Simulation summary

Al<sub>2</sub>BiSbO<sub>8</sub> (Immm) was studied in RPA@r2SCAN, where its E<sub>mix</sub> (ref. AlBiO<sub>4</sub> and AlSbO<sub>4</sub>, both Cmmm) equals 2.601 meV/atom.